Calculated properties

Task: estimate the r2SCAN result for GdMoO5 (P21/c).
Answer: n(Gd 5d) per atom summed over filled states 1.1, mean energy of the filled gadolinium 5d states measured from the valence band edge -3.99 eV, n(Gd 4f) per atom summed over filled states 7.1, mean energy of the filled gadolinium 4f states measured from the valence band edge -3.20 eV, n(Mo 4d) per atom summed over filled states 3.4 and mean energy of the filled molybdenum 4d states measured from the valence band edge -5.14 eV